GGA-PBE predicts that Si$_{11}$C in No. 6 (+0.5% biaxial strain in the (001) plane) has a D(E) averaged from about 0.4 eV below to about 0.4 eV above E$_F$ of 0.065 states/eV per atom, a strain energy per atom of 0.570 meV/atom and an average of the two in-plane principal stresses (tension taken as positive) of 1.038 GPa.
rev-vdW-DF2 gives molybdenum tin sulfide (MoSn$_3$S$_8$) in No. 166 (-3.6% biaxial strain in the (11-20) plane) (remark: doubtful: differences from other cells or methods may come from unequal k-meshes, smearings or other settings) a D(E) averaged from about 0.4 eV below to about 0.4 eV above E$_F$ of 0.440 states/eV per atom, a spin polarisation of the electronic states near the Fermi level of 18.94 % and a largest on-site spin moment of 0.786 μB.
rev-vdW-DF2 gives Pt$_4$S$_3$Se$_5$ in No. 156 (+1.2% biaxial strain in the (0001) plane) a D(E) averaged from about 0.4 eV below to about 0.4 eV above E$_F$ of 0.263 states/eV per atom, a strain energy per atom of 3.155 meV/atom and an average of the two in-plane principal stresses (tension taken as positive) of 2.136 GPa.
GGA-PBEsol gives copper aluminum oxide (CuAl$_2$O$_4$) in No. 227 (on the lattice of CuGa2O4) a D(E) averaged from about 0.4 eV below to about 0.4 eV above E$_F$ of 0.503 states/eV per atom, a spin polarisation of the electronic states near the Fermi level of -70.79 %, an arithmetic mean of the Voigt and Reuss shear moduli of 55.21 GPa, an E$_{VRH}$ of 145.2 GPa, a single-crystal elastic constant C11 of 180.3 GPa and a single-crystal elastic constant C12 of 105.7 GPa.
PBE+D4 gives GaIn$_2$N$_2$Sb in No. 156 a D(E) averaged from about 0.4 eV below to about 0.4 eV above E$_F$ of 0.223 states/eV per atom.
DFT-LDA predicts that CoIn3 in P42/mnm has a D(E) averaged from about 0.4 eV below to about 0.4 eV above E$_F$ of 0.410 states/eV per atom.
GGA-PBEsol predicts that CSi$_5$ in No. 187 (+1% biaxial strain in the (0001) plane, other dimensions held) has a D(E) averaged from about 0.4 eV below to about 0.4 eV above E$_F$ of 0.148 states/eV per atom, a strain energy per atom of 2.254 meV/atom and an average of the two in-plane principal stresses (tension taken as positive) of 2.191 GPa.
GGA-PBE predicts that VRu2NiSi2 in Pmc21 has a D(E) averaged from about 0.4 eV below to about 0.4 eV above E$_F$ of 0.764 states/eV per atom.
GGA-PBE predicts that TaWTiN3 in P-6 has a D(E) averaged from about 0.4 eV below to about 0.4 eV above E$_F$ of 0.149 states/eV per atom.
PW91 predicts that niobium zirconium tantalum silicide (NbZrTa$_2$Si$_8$) in No. 38 has a D(E) averaged from about 0.4 eV below to about 0.4 eV above E$_F$ of 0.412 states/eV per atom.
GGA-PBE gives PdPt2Te3 in Cmc21 (+2% biaxial strain in the (001) plane) a D(E) averaged from about 0.4 eV below to about 0.4 eV above E$_F$ of 0.585 states/eV per atom and an average of the two in-plane principal stresses (tension taken as positive) of 3.323 GPa.
GGA-PBEsol gives Pd$_4$SiGe$_3$ in No. 11 a D(E) averaged from about 0.4 eV below to about 0.4 eV above E$_F$ of 0.276 states/eV per atom.
LAK gives scandium boride (ScB$_{12}$) in No. 225 (-0.75% biaxial strain in the (110) plane) (remark: doubtful) a D(E) averaged from about 0.4 eV below to about 0.4 eV above E$_F$ of 0.075 states/eV per atom.
vdW-DF-cx gives the Ir-Mn compound IrMn in No. 12 a D(E) averaged from about 0.4 eV below to about 0.4 eV above E$_F$ of 0.931 states/eV per atom and a largest on-site spin moment of 2.573 μB.
GGA-PBE gives HfSi5C5Sn in P3m1 (at 5 GPa) (remark: doubtful) a D(E) averaged from about 0.4 eV below to about 0.4 eV above E$_F$ of 0.193 states/eV per atom.
GGA-PBEsol gives the Fe-Co-Pt-Ni compound Fe$_5$Co$_6$Pt$_2$Ni in No. 99 (+3% uniaxial strain along [110]) a D(E) averaged from about 0.4 eV below to about 0.4 eV above E$_F$ of 0.881 states/eV per atom, a spin polarisation of the electronic states near the Fermi level of -51.41 %, a largest on-site spin moment of 2.730 μB, a strain energy per atom of 7.161 meV/atom and a stress along the uniaxial loading direction (positive for tension) of 6.899 GPa.
GGA-PBE gives the Mn-Fe-Pt compound MnFePt$_2$ in No. 47 a D(E) averaged from about 0.4 eV below to about 0.4 eV above E$_F$ of 0.640 states/eV per atom and a largest on-site spin moment of 3.574 μB.
GGA-PBE gives CoNi3Si8 in Cmmm a D(E) averaged from about 0.4 eV below to about 0.4 eV above E$_F$ of 0.223 states/eV per atom.
PBE+D3(BJ) gives tantalum tungsten molybdenum selenide (Ta$_2$WMoSe$_8$) in No. 25 (remark: doubtful) a D(E) averaged from about 0.4 eV below to about 0.4 eV above E$_F$ of 0.469 states/eV per atom.
WC gives B2 MnAu in Pm-3m (-3% biaxial strain in the (111) plane) a D(E) averaged from about 0.4 eV below to about 0.4 eV above E$_F$ of 0.592 states/eV per atom and a largest on-site spin moment of 3.838 μB. Experimentally, unstrained MnAu (distorted CsCl type, P4/mmm) has an ordered moment of 3.5 μB (for Mn).
GGA-PBE predicts that Nb2WVO8 in Pmmm has a D(E) averaged from about 0.4 eV below to about 0.4 eV above E$_F$ of 0.471 states/eV per atom, a spin polarisation of the electronic states near the Fermi level of 30.06 % and a largest on-site spin moment of 1.444 μB.
optB88-vdW gives Al$_2$B$_4$N$_5$As in No. 156 (on the lattice of Al2B4N5P) (remark: doubtful: the k-mesh, or the interpolation on it, may be too coarse) a D(E) averaged from about 0.4 eV below to about 0.4 eV above E$_F$ of 0.163 states/eV per atom.
GGA-PBEsol gives ZrOs2 in P63/mmc (at 4.5 GPa) a D(E) averaged from about 0.4 eV below to about 0.4 eV above E$_F$ of 0.901 states/eV per atom.
GGA-PBEsol predicts that titanium iridium oxide (TiIr$_3$O$_8$) in No. 65 (+2% uniaxial strain along [001]) has a D(E) averaged from about 0.4 eV below to about 0.4 eV above E$_F$ of 0.410 states/eV per atom, a strain energy per atom of 4.706 meV/atom and a stress along the uniaxial loading direction (positive for tension) of 7.362 GPa.
GGA-PBEsol predicts that zirconium niobium nitride (Zr$_2$NbN$_3$) in No. 65 has a D(E) averaged from about 0.4 eV below to about 0.4 eV above E$_F$ of 0.412 states/eV per atom.
r²SCAN predicts that hafnium zirconium niobium oxide (HfZrNb$_2$O$_8$) in No. 25 (+1% biaxial strain in the (001) plane) (remark: doubtful: the average over energy may be far from the value at the Fermi level itself, and can even change the other way) has a D(E) averaged from about 0.4 eV below to about 0.4 eV above E$_F$ of 0.488 states/eV per atom.
DFT-LDA gives Ni6GeSi5 in Pmm2 (-3.6% biaxial strain in the (001) plane) a D(E) averaged from about 0.4 eV below to about 0.4 eV above E$_F$ of 0.273 states/eV per atom.
rev-vdW-DF2 predicts that hexagonal Mo3ReS8 in P-6m2 ((0001) in-plane biaxial strain of -3.6%) has a D(E) averaged from about 0.4 eV below to about 0.4 eV above E$_F$ of 0.213 states/eV per atom.
r²SCAN predicts that B3Al3N5P in P3m1 has a D(E) averaged from about 0.4 eV below to about 0.4 eV above E$_F$ of 0.064 states/eV per atom.
DFT-LDA predicts that copper oxide (CuO) in No. 63 (at 1 GPa) has a D(E) averaged from about 0.4 eV below to about 0.4 eV above E$_F$ of 0.839 states/eV per atom and an enthalpy relative to the P63/mmc phase of -33.65 meV/atom.
WC gives Ni$_2$SSe in No. 115 a D(E) averaged from about 0.4 eV below to about 0.4 eV above E$_F$ of 1.040 states/eV per atom.
rev-vdW-DF2 predicts that NbW3S8 in Pmm2 (on the lattice of NbW3Se8) has a D(E) averaged from about 0.4 eV below to about 0.4 eV above E$_F$ of 0.271 states/eV per atom.